Computed values

Within LDA, half-Heusler HfNiSi (biaxial ε∥ = +3%, (001) plane) is found to have an average electron effective mass of 0.80 mₑ.
Within LDA, GaAlAsSb (space group R3m, no. 160) (remark: doubtful) is found to have an average electron effective mass of 0.10 mₑ.
W2Mo2Se3Te5 (space group P3m1, no. 156) was studied in rev-vdW-DF2 (remark: doubtful: the gap is so narrow that the bands may be inverted), where its average electron effective mass equals 0.68 mₑ.
Within PBEsol, Rb2Ge2Cl3Br3 (space group P-4m2, no. 115) is found to have an average electron effective mass of 0.08 mₑ.
Within revPBE, Pb3HfTi2O9 (space group Cmmm) (remark: doubtful) is found to have an average electron effective mass of 0.78 mₑ.
Within PBE, MgO (space group Fm-3m) is found to have an average electron effective mass of 0.34 mₑ.
Within LDA, Ba2YInSe5 (space group Cmc21) (+1% biaxial strain in the (001) plane, other dimensions held) is found to have an average electron effective mass of 0.20 mₑ.
H2TaNbO6 (space group R32, no. 155) was studied in LDA, where its average electron effective mass equals 0.53 mₑ.
Within r2SCAN, ScSbO3 (space group R3m, no. 160) is found to have an average electron effective mass of 0.61 mₑ.
Ca2TiGeN4 (space group I-4, no. 82) was studied in PBE, where its average electron effective mass equals 0.91 mₑ.
A two-dimensional (2D) nanosheet of scandium(III) telluride was studied in PBEsol, where its average electron effective mass equals 0.45 mₑ.
Within PBEsol, a sheet of W2MoS6 (+1% biaxial strain in its plane) is found to have an average electron effective mass of 0.35 mₑ.
ZrPtS4 (space group P2/m) (+3% uniaxial strain along [010], other dimensions held) was studied in vdW-DF-C09, where its average electron effective mass equals 0.47 mₑ.
Within PBE, CsK3Cl4 (space group R-3m) (-0.8% uniaxial strain along [11-20]) is found to have an average electron effective mass of 0.45 mₑ.
Within PBEsol, M'-lutetium tantalate (space group P2/c, no. 13) (uniaxially strained by +1% along [010]) is found to have an average electron effective mass of 1.92 mₑ.
Within rev-vdW-DF2, Ga2PCl (space group P-6m2) is found to have an average electron effective mass of 0.76 mₑ.
Within TASK, ordered Al0.5Ga0.5P (space group P-4m2, no. 115) is found to have an average electron effective mass of 0.41 mₑ.
Al5BN6 (space group P3m1, no. 156) was studied in rSCAN, where its average electron effective mass equals 0.34 mₑ.
Within GFN1-xTB (tight binding), WMoS2Se2 (space group P3m1, no. 156) (uniaxial [11-20] strain of +2%, laterally clamped) is found to have an average electron effective mass of 0.92 mₑ.
Within LDA, RbKH4N2 (space group Pm, no. 6) is found to have an average electron effective mass of 0.39 mₑ.
Within PBEsol, Y2Mn2O7 (space group Fd-3m, no. 227) (biaxial ε∥ = -1%, (110) plane) (remark: doubtful) is found to have an average electron effective mass of 0.67 mₑ.
Within PBEsol, BaSrZr2O6 (space group Amm2, no. 38) (biaxial ε∥ = -1%, (001) plane) is found to have an average electron effective mass of 0.49 mₑ.
Within LDA, AgSbBr4 (space group P3m1, no. 156) is found to have an average electron effective mass of 1.19 mₑ.
Cd2Zn3S5 (space group R3m) (-2% biaxial strain in the (11-20) plane) was studied in mBJ, where its average electron effective mass equals 0.27 mₑ.